Computed values

Within r2SCAN, an O atom (bonded to 1 In and 2 Ga; 3.77 Å from the defect) at an O vacancy (charge +2; the missing O was bonded to 2 Ga and 1 Zn; nearest metals Ga at 2.1 Å, Ga at 2.7 Å, Zn at 2.7 Å, Ga at 3.4 Å and Zn at 3.9 Å) in a-InGaZnO₄ obtained at a quenching rate of 270 K ps⁻¹ (remark: such values missed their lab check; a learned potential made the glass) is found to have a ¹⁷O NMR quadrupolar coupling parameter C_Q of 5.62 MHz and an EFG tensor asymmetry of 0.64.
An O atom (bonded to 4 In; 3.66 Å from the defect) at interstitial H (charge +1; as a hydroxyl; nearest metals Ga at 2.4 Å, In at 2.5 Å, Ga at 2.7 Å, Ga at 2.8 Å and In at 3.2 Å) in amorphous In-Ga-Zn-O (In:Ga:Zn = 2:2:1) was studied in HSE06 on r²SCAN geometries (remark: such values missed their lab check; a learned potential made the glass; the sign means little, as η is near 1), where its ¹⁷O NMR quadrupolar coupling parameter C_Q equals -2.02 MHz.
An O atom (bonded to 1 Ga and 2 Zn; 3.19 Å from the defect) at an O vacancy (charge +2; the missing O was bonded to 3 Ga; nearest metals Ga at 1.9 Å, Ga at 1.9 Å, Ga at 2.4 Å, Zn at 2.7 Å and Zn at 3.1 Å) in amorphous In-Ga-Zn-O (In:Ga:Zn = 1:3:2) was studied in r2SCAN (remark: such values missed their lab check; a learned potential made the glass), where its ¹⁷O NMR quadrupolar coupling parameter C_Q equals 4.35 MHz and its EFG tensor asymmetry equals 0.75.
Within LAK on r²SCAN geometries, an O atom (bonded to 3 In and 1 Ga; to 2 In and 1 Ga without the defect; 3.76 Å from the defect) at interstitial H (charge -1; as H on metal; nearest metals Ga at 1.8 Å, In at 2.0 Å, In at 2.7 Å, In at 3.1 Å and In at 3.4 Å) in amorphous oxide of In and Ga in the atomic ratio 1:1 (remark: such values missed their lab check; a learned potential made the glass; usually not the lowest form at this charge; includes a lasting rearrangement of the glass; the sign means little, as η is near 1) is found to have a ¹⁷O NMR quadrupolar coupling parameter C_Q of -2.77 MHz.
Within r2SCAN, an O atom (bonded to 4 In; 3.91 Å from the defect) at interstitial H (charge +1; as a hydroxyl; nearest metals Zn at 2.3 Å, Zn at 2.5 Å, In at 2.6 Å, Zn at 2.9 Å and In at 2.9 Å) in amorphous oxide of In and Zn in the atomic ratio 1:1 (remark: such values missed their lab check; a learned potential made the glass) is found to have a ¹⁷O NMR quadrupolar coupling parameter C_Q of -1.99 MHz and an EFG tensor asymmetry of 0.82.
Within HSE06 on r²SCAN geometries, an O atom (bonded to 1 In and 3 Ga at 1.87 to 2.53 Å) in amorphous In-Ga oxide (In:Ga = 1:2) (defect-free, quenched sample 1) (remark: such values missed their lab check; a learned potential made the glass) is found to have a ¹⁷O NMR quadrupolar coupling parameter C_Q of 4.24 MHz.
An O atom (bonded to 4 Zn at 1.90 to 2.07 Å) in amorphous In-Ga-Zn-O (In:Ga:Zn = 1:1:4) (quenched structure 2, no defects) was studied in LAK on r²SCAN geometries (remark: such values missed their lab check; a learned potential made the glass), where its ¹⁷O NMR quadrupolar coupling parameter C_Q equals -1.52 MHz.
An O atom (bonded to 1 In, 1 Ga and 2 Zn; 2.96 Å from the defect) at interstitial H (charge +1; as a hydroxyl; nearest metals In at 2.5 Å, Zn at 2.5 Å, In at 2.7 Å, In at 2.7 Å and Zn at 2.7 Å) in amorphous In-Ga-Zn-O (In:Ga:Zn = 1:1:2) was studied in r2SCAN (remark: such values missed their lab check; a learned potential made the glass), where its ¹⁷O NMR quadrupolar coupling parameter C_Q equals -2.28 MHz and its EFG tensor asymmetry equals 0.45.
Within r2SCAN, an O atom (bonded to 2 In, 1 Ga and 1 Zn; to 1 In, 1 Ga and 1 Zn without the defect; 3.27 Å from the defect) at an O vacancy holding one H (charge +1; as H on metal; the missing O was bonded to 3 In; nearest metals In at 2.0 Å, In at 2.3 Å, In at 2.5 Å, Zn at 3.6 Å and In at 3.7 Å) in amorphous In-Ga-Zn oxide (In:Ga:Zn = 3:1:2) (remark: such values missed their lab check; a learned potential made the glass) is found to have a ¹⁷O NMR quadrupolar coupling parameter C_Q of -3.46 MHz and an EFG tensor asymmetry of 0.70.
Within LAK on r²SCAN geometries, an O atom (bonded to 2 In and 2 Zn; 3.64 Å from the defect) at interstitial H (charge -1; as H on metal; nearest metals Zn at 1.7 Å, Zn at 1.8 Å, Zn at 2.5 Å, Zn at 2.6 Å and Zn at 3.0 Å) in amorphous oxide of In and Zn in the atomic ratio 1:3 (remark: such values missed their lab check; a learned potential made the glass; usually not the lowest form at this charge; includes a lasting rearrangement of the glass; the sign means little, as η is near 1) is found to have a ¹⁷O NMR quadrupolar coupling parameter C_Q of -2.70 MHz.
An O atom (bonded to 2 In and 1 Zn; 3.24 Å from the defect) at an O vacancy (charge 0; the missing O was bonded to 1 In, 1 Ga and 1 Zn; nearest metals Ga at 1.6 Å, Zn at 1.7 Å, In at 2.3 Å, In at 3.0 Å and Zn at 3.1 Å) in amorphous In-Ga-Zn-O (In:Ga:Zn = 4:2:3) was studied in LAK on r²SCAN geometries (remark: such values missed their lab check; a learned potential made the glass), where its ¹⁷O NMR quadrupolar coupling parameter C_Q equals 5.16 MHz.
Within r2SCAN, an O atom (bonded to 2 In and 1 Ga; 3.44 Å from the defect) at interstitial H (charge -1; as a hydroxyl; nearest metals In at 2.4 Å, In at 2.5 Å, In at 2.6 Å, Ga at 2.8 Å and In at 3.1 Å) in amorphous In-Ga oxide (In:Ga = 2:1) (remark: such values missed their lab check; a learned potential made the glass; the structure isn't a minimum in HSE06; it may ionize in a larger cell; metals trap two of the electrons, and in HSE06 such forms are almost never as stable as charge +1) is found to have a ¹⁷O NMR quadrupolar coupling parameter C_Q of 3.06 MHz and an EFG tensor asymmetry of 0.23.
An O atom (bonded to 3 Ga; 3.67 Å from the defect) at interstitial H (charge -1; as a hydroxyl; nearest metals Ga at 2.4 Å, Ga at 2.6 Å, Ga at 2.7 Å, Ga at 2.8 Å and Ga at 2.9 Å) in amorphous form of Ga₂O₃ was studied in HSE06 on r²SCAN geometries (remark: such values missed their lab check; a learned potential made the glass; metals trap two of the electrons, and in HSE06 such forms are almost never as stable as charge +1; includes a lasting rearrangement of the glass), where its ¹⁷O NMR quadrupolar coupling parameter C_Q equals 5.25 MHz.
An O atom (bonded to 2 In and 1 Zn; 3.57 Å from the defect) at an O vacancy holding one H (charge +1; as H on metal; the missing O was bonded to 2 In and 1 Ga; nearest metals Ga at 1.7 Å, In at 2.1 Å, In at 3.3 Å, In at 3.5 Å and Ga at 3.6 Å) in amorphous In-Ga-Zn-O (In:Ga:Zn = 2:3:1) was studied in r2SCAN (remark: such values missed their lab check; a learned potential made the glass), where its ¹⁷O NMR quadrupolar coupling parameter C_Q equals 3.92 MHz and its EFG tensor asymmetry equals 0.24.
An O atom (bonded to 1 In, 1 Ga and 1 Zn; 3.07 Å from the defect) at an O vacancy (charge 0; the missing O was bonded to 2 In and 2 Zn; nearest metals Zn at 1.6 Å, Zn at 1.7 Å, In at 1.9 Å, In at 2.6 Å and Ga at 3.4 Å) in amorphous In-Ga-Zn oxide (In:Ga:Zn = 2:1:2) was studied in r2SCAN (remark: such values missed their lab check; a learned potential made the glass), where its ¹⁷O NMR quadrupolar coupling parameter C_Q equals 5.06 MHz and its EFG tensor asymmetry equals 0.49.